## amorphous InGaZnO4 cooled from the melt at 3 K/ps, Ga atom (bonded to 4 O; 3.86 Å from the defect) at an O vacancy holding one H (charge -1; as H on metal; the missing O was bonded to 1 In, 1 Ga and 2 Zn; nearest metals Ga at 1.2 Å, Ga at 1.7 Å, Ga at 2.8 Å, Zn at 3.0 Å and In at 3.3 Å)
LAK on r²SCAN geometries results
remark: such values missed their lab check; a learned potential made the glass; it may ionize in a larger cell; metals trap two of the electrons, and in HSE06 such forms are almost never as stable as charge +1; the sign means little, as η is near 1
⁷¹Ga QCC (C_Q): -10.8 MHz